First-principles data

Compound; Symmetry; Theory; Phonon energy below which half of the resistivity at 77 K lies [meV]
orthorhombic Nb3B3C; #63; DFT (r2SCAN); 16